DFT results

compound  symmetry  case  theory  result
monoclinic LaTi2Zn9  C2/m  -  GGA-PBEsol  density of states within about 0.4 eV of the Fermi energy 0.590 states/eV per atom; spin polarisation near the Fermi level -11.24 %; maximum site-projected spin moment 0.870 μ_B
trigonal Nb3WSi2C6  P3m1  Sn-on-Si substitution (SnSi) (site 1 of 2), on 1 of 6 sublattice sites  r²SCAN+SOC  density of states within about 0.4 eV of the Fermi energy 0.388 states/eV per atom
Y3ScBiTe3  Amm2  -  DFT-LDA  density of states within about 0.4 eV of the Fermi energy 0.523 states/eV per atom; mixing energy relative to Sc4BiTe3 and Y4BiTe3 in the Cmmm structure 5.400 meV atom⁻¹
tetragonal Fe5PtPd2Ni2  P4mm  -  r²SCAN+rVV10  density of states within about 0.4 eV of the Fermi energy 0.667 states/eV per atom; spin polarisation near the Fermi level -59.09 %; maximum site-projected spin moment 3.209 μ_B
triclinic Zn2Ga2Al3  P-1  neutral Al vacancy (VAl) (next to 6 Al, 2 Ga and 4 Zn), cell size N_atoms = 28  DFT-LDA  density of states within about 0.4 eV of the Fermi energy 0.367 states/eV per atom
rhombohedral Mg2RhAl3  R-3m  Ru-on-Rh substitution (RuRh), on 1 of 4 sublattice sites  MS-PBEl  density of states within about 0.4 eV of the Fermi energy 0.349 states/eV per atom
orthorhombic MnO2 (manganese(IV) oxide)  Pnnm  neutral interstitial O (O_i), cell size N_atoms = 24  r²SCAN  density of states within about 0.4 eV of the Fermi energy 0.063 states/eV per atom; total spin moment per cell 0.000 μ_B; maximum site-projected spin moment 2.690 μ_B
monoclinic ordered Sn0.5Si3.5C  Cm  neutral Si vacancy (VSi) (site 2 of 7), cell size N_atoms = 30  rMS-RPBEl  density of states within about 0.4 eV of the Fermi energy 0.091 states/eV per atom
rhombohedral ScHCl  R-3m  Bi-on-Sc substitution (BiSc), on 1 of 8 sublattice sites  rVV10  density of states within about 0.4 eV of the Fermi energy 0.215 states/eV per atom
cubic Ba2NiBiO6  Fm-3m  Ge-on-Ni substitution (GeNi), on 1 of 4 sublattice sites  GGA-PBEsol  density of states within about 0.4 eV of the Fermi energy 0.504 states/eV per atom
cubic SrYPb6  Fm-3m  neutral antisite Sr on the Y sublattice (SrY), cell size N_atoms = 32  GGA-PBEsol  density of states within about 0.4 eV of the Fermi energy 0.428 states/eV per atom
cubic ScPt7  Fm-3m  neutral interstitial O atom (O_i), cell size N_atoms = 32  GGA-PBEsol  density of states within about 0.4 eV of the Fermi energy 0.894 states/eV per atom
monoclinic Ba2Au6Tl3In3  Pm  -  optB88-vdW  density of states within about 0.4 eV of the Fermi energy 0.391 states/eV per atom
cubic TaTi3C4  Pm-3m  Ge-on-C substitution (GeC) (next to 2 Ta and 4 Ti), on 1 of 16 sublattice sites  DFT-LDA  density of states within about 0.4 eV of the Fermi energy 0.289 states/eV per atom
tetragonal NpAu2Si2  I4/mmm  neutral antisite Si on the Au sublattice (SiAu), cell size N_atoms = 25  r²SCAN  density of states within about 0.4 eV of the Fermi energy 0.401 states/eV per atom; spin polarisation near the Fermi level 25.00 %; total spin moment per cell 20.4 μ_B; maximum site-projected spin moment 3.872 μ_B
rhombohedral Ti3VWC5  R3m  neutral vanadium vacancy (Vac_V), cell size N_atoms = 40  r²SCAN  density of states within about 0.4 eV of the Fermi energy 0.270 states/eV per atom
Zr4CuNi  I422  -  OFR2  density of states within about 0.4 eV of the Fermi energy 1.195 states/eV per atom
orthorhombic Ca10InHg5  Cmmm  close dopant pair  DFT-LDA  density of states within about 0.4 eV of the Fermi energy 0.933 states/eV per atom
tetragonal ZrNbPd12Sb2  I4/mmm  -  r²SCAN  density of states within about 0.4 eV of the Fermi energy 0.462 states/eV per atom; mixing energy relative to ZrPd6Sb and NbPd6Sb in the P4/mmm structure -1.348 meV atom⁻¹
tetragonal Hf4NbVGe4  P4/m  -  DFT-LDA  density of states within about 0.4 eV of the Fermi energy 0.577 states/eV per atom
tetragonal Ru2ZnAl3  P4/mmm  Mg-on-Zn substitution (MgZn), on 1 of 4 sublattice sites  AM05  density of states within about 0.4 eV of the Fermi energy 0.341 states/eV per atom
tetragonal La2Pt4GaAl3  P-4m2  neutral interstitial H atom (H_i), cell size N_atoms = 40  MVS  density of states within about 0.4 eV of the Fermi energy 0.638 states/eV per atom
AuInBi  P3m1  neutral Au interstitial, 36-atom cell  HSE12s  density of states within about 0.4 eV of the Fermi energy 0.349 states/eV per atom
orthorhombic Pt5Zn2Al  Pbam  Ag-on-Pt substitution (AgPt) (next to 1 Al, 7 Pt and 4 Zn), on 1 of 20 sublattice sites  r²SCAN  density of states within about 0.4 eV of the Fermi energy 0.307 states/eV per atom